Computed values

We ran GGA-PBEsol on aluminium arsenate (AlAsO4) (space group I-4) (uniaxial strain ε = -1% along [001]) (remark: without LO-TO splitting) and found that its highest optical phonon frequency at Γ is 949 1/cm.
We ran SevenNet-l3i5 (machine-learned potential) on tin(IV) nitride (Sn3N4) (space group I-43d) (remark: without LO-TO splitting) and found that its highest optical phonon frequency at Γ is 669 1/cm.
We ran PET-OMat-S (machine-learned potential) on Pb2SeTe (space group R-3m) (biaxial ε∥ = -1%, (0001) plane) (remark: without LO-TO splitting) and found that its highest optical phonon frequency at Γ is 124 1/cm.
When AlGa4Sb5 (space group I-4m2) is calculated with DFT-LDA (remark: without LO-TO splitting), the highest optical phonon frequency at Γ is 338 1/cm.
We ran MACE-MPA-0 (machine-learned potential) on Ta2Ag (space group P-3m1) (remark: without LO-TO splitting) and found that its highest optical phonon frequency at Γ is 132 1/cm.
We ran GGA-PBE on CSi6Sn (space group P-42m) (remark: without LO-TO splitting) and found that its highest optical phonon frequency at Γ is 551 1/cm.
We ran MACE-MPA-0 (machine-learned potential) on AlBIn2Sb4 (space group P-4m2) (remark: without LO-TO splitting) and found that its highest optical phonon frequency at Γ is 374 1/cm.
We ran GGA-PBEsol on Al2AsSb (space group R3m) (remark: without LO-TO splitting) and found that its highest optical phonon frequency at Γ is 362 1/cm.
When a freestanding sheet of niobium diselenide (NbSe2) (biaxially strained in plane by +3.6%) is calculated with GGA-PBE (remark: without LO-TO splitting), the highest optical phonon frequency at Γ is 257 1/cm.
When BrITl2 (space group P4/mmm) is calculated with DFT-LDA (remark: without LO-TO splitting), the highest optical phonon frequency at Γ is 85 1/cm.
We ran PET-OMat-S (machine-learned potential) on AuCuSn2 (space group P-3m1) (remark: without LO-TO splitting) and found that its highest optical phonon frequency at Γ is 201 1/cm.
When InN2Sc (space group P-6m2) (uniaxial strain ε = +3.6% along [0001]) is calculated with GGA-PBEsol (remark: without LO-TO splitting), the highest optical phonon frequency at Γ is 557 1/cm.